Computed values

triclinic CaAlGa3O7 (P1), -1% uniaxial strain along [010] by CHGNet 0.3.0 (machine-learned potential) => energy difference ΔE with respect to the unstrained lattice 0.244 meV/atom, axial stress under uniaxial loading (tensile positive) -0.580 GPa
rhombohedral KHBr2 (R-3m), -3.6% uniaxial strain along [1-100] by r2SCAN meta-GGA => energy difference ΔE with respect to the unstrained lattice 0.103 meV/atom, axial stress under uniaxial loading (tensile positive) -0.010 GPa
sphalerite zinc telluride, +2.4% uniaxial strain along [001], other dimensions held by bond-order (force field) => energy difference ΔE with respect to the unstrained lattice 3.650 meV/atom, axial stress under uniaxial loading (tensile positive) 1.726 GPa
trigonal ZnHfN2 (P3m1), +4.5% uniaxial strain along [0001] by r2SCAN meta-GGA => energy difference ΔE with respect to the unstrained lattice 26.02 meV/atom, axial stress under uniaxial loading (tensile positive) 15.32 GPa
wurtzite CdS (P63mc), -2.25% uniaxial strain along [1-100] by OFR2 => energy difference ΔE with respect to the unstrained lattice 2.104 meV/atom, axial stress under uniaxial loading (tensile positive) -0.957 GPa
hexagonal lanthanum(III) oxide (P-3m1), +2.4% biaxial strain in the (10-10) plane by rVV10 => energy difference ΔE with respect to the unstrained lattice 6.513 meV/atom, mean biaxial stress (tension positive) 2.540 GPa
orthorhombic copper germanium selenide, +1% biaxial strain in the (001) plane, other dimensions held by HSE06 hybrid DFT => energy difference ΔE with respect to the unstrained lattice 1.837 meV/atom, mean biaxial stress (tension positive) 1.314 GPa
hexagonal Ni3Ge (P63/mmc), -1.2% uniaxial strain along [1-100] by PET-OMat-S (machine-learned potential) => energy difference ΔE with respect to the unstrained lattice 1.132 meV/atom, axial stress under uniaxial loading (tensile positive) -2.670 GPa